DFT results

In for Si in plane 2 (site 4, with 4 Si as neighbours) at a contact of amorphous Ti0.50Si0.50 on Si, sample 10 | r²SCAN (VASP, relaxed, spin orbit: False) | impurity segregation energy from the bulk -1.11 eV | electron barrier height shift 0.270 eV | ΔV (doped − undoped) 5.40 Å3
B-for-Si substitution in layer 4 of a-Ti0.50(Si,Ge)0.50/Si0.5Ge0.5 interface sample 13 (site 2, NN: 2 Ge + 2 Si) | r²SCAN (VASP, relaxed) | impurity segregation energy from the bulk -0.015 eV | electron barrier height shift 0.471 eV | ΔV (doped − undoped) -12.9 Å3
B_Si at the a-Ti0.50Si0.50/Si contact (sample 16, plane 2, site 2, neighbours: 1 Ti, 3 Si) | HSE06 with spin–orbit coupling | impurity segregation energy from the bulk -0.724 eV | electron barrier height shift 0.117 eV
a-Ti0.62Si0.38/Si contact sample #1 with Si-site Sn in the film (site #15, neighbors 7 × Ti, 1 × Si) | r²SCAN (VASP, relaxed, spin orbit: False) | impurity segregation energy from the bulk 0.872 eV | electron barrier height shift 0.000827 eV | ΔV (doped − undoped) 8.57 Å3
arsenic dopant occupying silicon site 6 (surrounded by 2 Ti, 2 Ge and 1 Si) in the film of an a-Ti0.50(Si,Ge)0.50-on-Si0.5Ge0.5 contact (wide sample 6) | PET-MAD (a learned potential, unrelaxed) | impurity segregation energy from the bulk -0.762 eV
Sb for Si in the film (site 5, with 7 Ti and 1 Ge as neighbours) at a contact of amorphous Ti0.50(Si,Ge)0.50 on Si0.5Ge0.5, sample 21 | HSE06 with spin–orbit coupling | impurity segregation energy from the bulk -1.41 eV | electron barrier height shift 0.110 eV
As for Si in plane 3 (site 1, with 4 Si as neighbours) at a contact of amorphous Ti0.33Si0.67 on Si, sample 1 | r²SCAN (VASP, relaxed, force limit: 0.01) | impurity segregation energy from the bulk -0.635 eV | electron barrier height shift -0.487 eV | ΔV (doped − undoped) 1.72 Å3
S for Si in plane 2 (site 1, with 1 Ti and 4 Si as neighbours) at a contact of amorphous Ti0.50Si0.50 on Si, sample 11 | HSE06 with spin–orbit coupling | impurity segregation energy from the bulk -1.56 eV | electron barrier height shift -0.0988 eV
P in a void of the film (site 1, with 2 Ti and 5 Si as neighbours) at a contact of amorphous Ti0.50Si0.50 on Si, wide sample 3 | PET-MAD (a learned potential, unrelaxed) | impurity segregation energy from the bulk 1.83 eV
Sb for Ge in the film (site 12, with 7 Ti as neighbours) at a contact of amorphous Ti0.50Ge0.50 on Ge, sample 2 | PET-MAD (a learned potential, unrelaxed) | impurity segregation energy from the bulk -0.616 eV
Ga-for-Si substitution in layer 3 of a-Ti0.33(Si,Ge)0.67/Si0.5Ge0.5 interface sample 3 (site 1, NN: 1 Ge + 3 Si) | r²SCAN (VASP, unrelaxed) | impurity segregation energy from the bulk 0.135 eV | electron barrier height shift 0.692 eV
Ga-for-Si substitution at plane 5, site 1 (4-fold coordinated by Si) in a-Ti0.50Si0.50-on-Si contact sample 1 | HSE06 (our DFT code, unrelaxed) | impurity segregation energy from the bulk -0.705 eV | electron barrier height shift 1.07 eV
interstitial Al in the amorphous film of an a-Ti0.50(Si,Ge)0.50/Si0.5Ge0.5 contact (site 1, 1 Ti, 2 Ge and 1 Si neighbors, sample 11) | HSE06 with spin–orbit coupling | impurity segregation energy from the bulk -0.241 eV | electron barrier height shift -0.0891 eV
Sb-for-Si substitution at plane 4, site 1 (4-fold coordinated by Si) in a-Ti0.50Si0.50-on-Si contact sample 11 | r²SCAN (VASP, relaxed) | impurity segregation energy from the bulk 0.0885 eV | electron barrier height shift -0.427 eV | ΔV (doped − undoped) 8.86 Å3
Al for Si in plane 2 (site 1, with 4 Si as neighbours) at a contact of amorphous Ti0.33Si0.67 on Si, sample 3 | r²SCAN (VASP, relaxed) | impurity segregation energy from the bulk -0.521 eV | electron barrier height shift 0.199 eV | ΔV (doped − undoped) -4.13 Å3
P for Si in plane 2 (site 4, with 1 Ni, 2 Ge and 2 Si as neighbours) at a contact of amorphous Ni0.50(Si,Ge)0.50 on Si0.5Ge0.5, sample 4 | PET-MAD (a learned potential, unrelaxed) | impurity segregation energy from the bulk -0.517 eV